Simulation summary

Q: What does r²SCAN+rVV10 give for the reaction SiH2(g) → SiH2* (addition to dangling bonds; the Si atom bridges the two sites) at two neighbouring top atoms (bare C and bare C) on otherwise hydrogen-terminated diamond(111) (0.88 nm² slab cell)?
A: The Si-C distance at the transition state (a bond that the reaction forms, shorter of two) is 1.93 Å, the Si-C distance at the transition state (a bond that the reaction forms, longer of two) is 3.00 Å and the lower bound on the transition state's imaginary frequency is 450 cm-1.